DFT results

crystal  space group  system  theory  electron affinity [eV]
Cs₂HfCl₄Br₂(001) surface  C2/m, monoclinic  12.2 Å slab  DFT-PBEsol  2.74